Simulation summary

Compound, Space group, Method, Remark, Result
orthorhombic CuAg7Ge, "Imm2, #44", hybrid DFT (HSE06), -, heat of formation 0.07 eV atom⁻¹
hexagonal Mg2W3O8, "P6_3mc, #186", DFT (r2SCAN), "doubtful: the cells may differ in a second way, such as a distortion that only some of them made, so their differences needn't come from the stated change", volumetric mass density 8.081 g/cc; mean nearest-neighbour distance 1.973 Å; length of lattice vector a 5.762 Å; c-axis length 10.40 Å; average nearest-neighbor distance at the 6-coordinate W site 2.040 Å
tetragonal RbLiGa2S4, "I-4, #82", GAM, doubtful, hole effective mass (harmonic mean over directions) 3.170 m_e
monoclinic BeMg3Te3S, "Cm, #8", PET-OMat-S (machine-learned potential), -, K_0 43 GPa